We ran r2SCAN on an O atom (bonded to 2 In and 1 Ga; to 2 In, 1 Ga and 1 Zn without the defect; 3.32 Å from the defect) at interstitial H (charge -1; as a hydroxyl; nearest metals Ga at 2.3 Å, In at 2.4 Å, Ga at 2.4 Å, Ga at 2.6 Å and In at 3.0 Å) in amorphous InGaZnO4 (remark: such values missed their lab check; a learned potential made the glass; metals trap two of the electrons, and in HSE06 such forms are almost never as stable as charge +1; includes a lasting rearrangement of the glass) and found that its ¹⁷O quadrupole coupling constant (C_Q) is 4.78 MHz and its ηQ is 0.57.